Formula  Symmetry  Method  Remark  Result
LiHgO  C2/m  HSE06  -  calculated least direct gap 2.62 eV; calculated band gap with spin-orbit coupling 2.29 eV; calculated least direct gap with spin-orbit coupling 2.59 eV
Sc2Ta3C4  #12  r2SCAN  -  electrons per atom (filled shells, Sc 3d) 1.8; band centre from the Fermi level (filled shells, Sc 3d) -2.62 eV; electrons per atom (filled shells, Ta 5d) 3.7; electrons per atom (filled shells, C 2p) 3.4; band centre from the Fermi level (filled shells, C 2p) -3.97 eV
Na2Ag2NpTe4  #12  r²SCAN+rVV10  -  sizes of spin moments (with spin-orbit coupling, Np) 3.17 μB
C3H8NaO6P  P21/c  r²SCAN+rVV10  -  gap slope with pressure -33.5 meV/GPa; calculated gap slope with log volume 0.75 eV; calculated least direct gap slope with log volume 0.75 eV; hydrostatic bulk modulus 22.3 GPa
HfMnCo2  #225  r2SCAN  -  interband ε2 (3 eV) 21; interband ε2 (5 eV) 18
Na3Ba2PaS6  #12  r²SCAN+rVV10  -  electron mass (at 4° from a) 23 m_e; electron mass (along b) 39 m_e
Ca3Mg7Pt4  #12  r2SCAN  -  reflectance (450 nm) 60 %; reflectance (550 nm) 69 %; reflectance (633 nm) 70 %; reflectance (650 nm) 70 %
Ca3Ag2Sn  #123  r2SCAN  -  mean Bader basin volume (Ca) 15.1 Å³; mean Bader basin volume (Ag) 34.8 Å³; mean Bader basin volume (Sn) 41.1 Å³
ScI2Cl  C2/m  r²SCAN+rVV10  -  electron effective mass 3.50 m_e
MnAg5Au6  Immm  r2SCAN  -  largest spin moment within a sphere 4.34 μB
Pr2Cu2O5  #55  r2SCAN  -  electron effective mass 1.50 m_e
V2Zn3  #139  r2SCAN  With all its spins parallel, the crystal lies 166 meV per spin above this order in r2SCAN, which is far less than in the model. So its spins don't follow the model, and none of these values can be relied on  mean spins with what they induce (V) 1.74 μB